Calculated properties

germanium(II) telluride (space group R3m) (polar rhombohedral structure, in hydrostatic tension) was studied in DFT (PBEsol), where its hydrostatic tensile stress (at 0.8% mean linear strain) equals 0.94 GPa, its hydrostatic tensile stress (at 2% mean linear strain) equals 2.07 GPa, its hydrostatic tensile stress (at 4% mean linear strain) equals 3.34 GPa, its hydrostatic tensile stress (at 5% mean linear strain) equals 3.71 GPa, its hydrostatic tensile stress (at 6% mean linear strain) equals 3.90 GPa and its hydrostatic tensile stress (at 6.7% mean linear strain) equals 3.98 GPa.
cobalt monoaluminide (space group Pm-3m) (triaxial tension, σ1 = σ2 = σ3) was studied in DFT (PBEsol), where its hydrostatic tensile stress (at 0.8% mean linear strain) equals 4.37 GPa, its hydrostatic tensile stress (at 2% mean linear strain) equals 10.1 GPa, its hydrostatic tensile stress (at 4% mean linear strain) equals 17.7 GPa, its hydrostatic tensile stress (at 6% mean linear strain) equals 23.2 GPa, its hydrostatic tensile stress (at 8% mean linear strain) equals 27.1 GPa and its hydrostatic tensile stress (at 10% mean linear strain) equals 29.8 GPa.
Within DFT (PBEsol), BAs (space group F-43m) (in hydrostatic tension) is found to have a hydrostatic tensile stress (at 0.8% mean linear strain) of 3.19 GPa, a hydrostatic tensile stress (at 2% mean linear strain) of 7.38 GPa, a hydrostatic tensile stress (at 4% mean linear strain) of 13.0 GPa, a hydrostatic tensile stress (at 6% mean linear strain) of 17.0 GPa, a hydrostatic tensile stress (at 8% mean linear strain) of 20.0 GPa and a hydrostatic tensile stress (at 10% mean linear strain) of 21.9 GPa.
carborundum (space group F-43m) (triaxial tension, σ1 = σ2 = σ3) was studied in DFT (r2SCAN), where its hydrostatic tensile stress (at 12% mean linear strain) equals 38.6 GPa, its hydrostatic tensile stress (at 14% mean linear strain) equals 39.7 GPa, its hydrostatic tensile stress (at 16% mean linear strain) equals 40.0 GPa, its hydrostatic tensile stress (at 18% mean linear strain) equals 39.7 GPa and its hydrostatic tensile stress (at 20% mean linear strain) equals 38.9 GPa.
Within DFT (PBEsol), TiSi2 (space group Fddd) (C54 structure, axes b < a < c, in hydrostatic tension) (remark: past the first instability in r2SCAN) is found to have a hydrostatic tensile stress (at 10% mean linear strain) of 22.7 GPa, a hydrostatic tensile stress (at 11% mean linear strain) of 22.9 GPa, a hydrostatic tensile stress (at 12% mean linear strain) of 23.0 GPa, a hydrostatic tensile stress (at 14% mean linear strain) of 23.1 GPa, a hydrostatic tensile stress (at 16% mean linear strain) of 22.8 GPa and a hydrostatic tensile stress (at 18% mean linear strain) of 22.3 GPa.